Crystal & System & Theory & Remark & Result \\
\hline
isolated neutral Mo–Hf atom pair & state: lowest found, energy reference: free atoms & scalar-relativistic LDA & not checked against measurements; lacks spin-orbit coupling, which matters here & interaction energy (1.1 Å apart) 121.2 eV; interaction energy (1.2 Å apart) 71.42 eV; interaction energy (1.3 Å apart) 40.96 eV; interaction energy (1.4 Å apart) 22.17 eV; interaction energy (1.5 Å apart) 10.71 eV; interaction energy (1.6 Å apart) 3.966 eV \\
isolated neutral Ru–Sn atom pair & state: lowest found, energy reference: free atoms & scalar-relativistic MP2 & not checked against measurements & interaction energy (1 Å apart) 242.8 eV; interaction energy (1.1 Å apart) 158.2 eV; interaction energy (1.2 Å apart) 102.7 eV; interaction energy (1.3 Å apart) 65.90 eV; interaction energy (1.4 Å apart) 40.88 eV; interaction energy (1.5 Å apart) 26.75 eV \\